DFT-PBEsol run on bcc iron, Fe vacancy finished: change in the total moment from the defect = -1.8 μB